a fit to the RPA's screening (on r²SCAN's bands) run on CsMgSb [P63/mmc] finished: inverse range of the screening = 1.04 Å⁻¹
a fit to the RPA's screening (on r²SCAN's bands) run on rhombohedral Ti3Sr2Ba2GeO12 [R-3m] finished: inverse range of the screening = 1.44 Å⁻¹
a fit to the RPA's screening (on r²SCAN's bands) run on trigonal Bi2Ca3 [P-3m1] finished: inverse range of the screening = 1.10 Å⁻¹
a fit to the RPA's screening (on r²SCAN's bands) run on KAg3S2 [P-3m1] finished: inverse range of the screening = 1.16 Å⁻¹
a fit to the RPA's screening (on r²SCAN's bands) run on tetragonal SnZnCu2S4 [I-4] finished: inverse range of the screening = 1.26 Å⁻¹
a fit to the RPA's screening (on r²SCAN's bands) run on chalcopyrite AlAgTe2 finished: inverse range of the screening = 1.16 Å⁻¹
a fit to the RPA's screening (on r²SCAN's bands) run on tetragonal ZnNaP [P4/nmm] finished: inverse range of the screening = 1.19 Å⁻¹
a fit to the RPA's screening (on r²SCAN's bands) run on ZnHf(BO3)2 [R-3] finished: inverse range of the screening = 1.50 Å⁻¹
a fit to the RPA's screening (on r²SCAN's bands) run on trigonal ordered Ga0.5Al0.5Cl3 [P312] finished: inverse range of the screening = 1.31 Å⁻¹
a fit to the RPA's screening (on r²SCAN's bands) run on tetragonal LiNaS [P4/nmm] finished: inverse range of the screening = 1.18 Å⁻¹
a fit to the RPA's screening (on r²SCAN's bands) run on rhombohedral Bi3KO6 [R3] finished: inverse range of the screening = 1.25 Å⁻¹
a fit to the RPA's screening (on r²SCAN's bands) run on tetragonal Pb2Cs3I2Br5 [I4/mmm] finished: inverse range of the screening = 1.08 Å⁻¹
a fit to the RPA's screening (on r²SCAN's bands) run on BaNH [Pnma] finished: inverse range of the screening = 1.27 Å⁻¹
a fit to the RPA's screening (on r²SCAN's bands) run on orthorhombic AgNaI2 [Pmn21] finished: inverse range of the screening = 1.10 Å⁻¹
a fit to the RPA's screening (on r²SCAN's bands) run on Li8SnO6 [R-3] finished: inverse range of the screening = 1.39 Å⁻¹
a fit to the RPA's screening (on r²SCAN's bands) run on orthorhombic RbCsBr5Cl [Pmn21] finished: inverse range of the screening = 1.17 Å⁻¹
a fit to the RPA's screening (on r²SCAN's bands) run on tetragonal Ga4SbAs2P [I-42m] finished: inverse range of the screening = 1.19 Å⁻¹
a fit to the RPA's screening (on r²SCAN's bands) run on monoclinic BiNaP2S6 [Pc] finished: inverse range of the screening = 1.23 Å⁻¹
a fit to the RPA's screening (on r²SCAN's bands) run on hexagonal Hg3SbS4Cl [P63mc] finished: inverse range of the screening = 1.24 Å⁻¹
a fit to the RPA's screening (on r²SCAN's bands) run on cubic Ba3PCl3 [Pm-3m] finished: inverse range of the screening = 1.13 Å⁻¹
a fit to the RPA's screening (on r²SCAN's bands) run on orthorhombic AlZnSbSe [Pmn21] finished: inverse range of the screening = 1.16 Å⁻¹
a fit to the RPA's screening (on r²SCAN's bands) run on rhombohedral CdSrO2 [R-3m] finished: inverse range of the screening = 1.42 Å⁻¹
a fit to the RPA's screening (on r²SCAN's bands) run on omeiite (OsAs2) [Pnnm] finished: inverse range of the screening = 1.42 Å⁻¹
a fit to the RPA's screening (on r²SCAN's bands) run on AgAlSe2 [P-4m2] finished: inverse range of the screening = 1.21 Å⁻¹